First-principles data

| formula | system | functional | remark | result |
|---|---|---|---|---|
| amorphous-phase InGaZnO4 | O atom (bonded to 1 In, 2 Ga and 1 Zn; 2.61 Å from the defect) at interstitial H (charge -1; as H on metal; nearest metals Zn at 1.7 Å, In at 1.9 Å, Zn at 2.4 Å, In at 3.1 Å and Ga at 3.5 Å) | r²SCAN | not checked against measurements; a learned potential made the glass; usually not the lowest form at this charge; without the cell's charged background, about 0.2 eV higher per unit of positive charge; with the core hole its sign may differ | O 1s binding energy shift in the initial-state approximation, relative to the O mean in the pristine film 0.20 eV; defect-induced initial-state shift in the O 1s binding energy of the same atom -0.33 eV |
| bare Pt(111) | one impact of a neutral 6.8 eV Xe atom, incident at 30° from the normal, on a line that passes 1.38 Å from Pt at the top and 1.69 Å from Pt at the top, slab at 0 K, depths below the host's highest atom, negative above it | r²SCAN molecular dynamics | one trajectory, not a mean | nearest-neighbor distance of the projectile at t = 118.7 fs 2.24 Å; nearest-neighbor distance of the projectile at t = 154.7 fs 2.68 Å; nearest-neighbor distance of the projectile at t = 190.7 fs 2.79 Å; nearest-neighbor distance of the projectile at t = 226.7 fs 3.08 Å; nearest-neighbor distance of the projectile at t = 298.7 fs 3.91 Å; nearest-neighbor distance of the projectile at t = 334.7 fs 4.45 Å |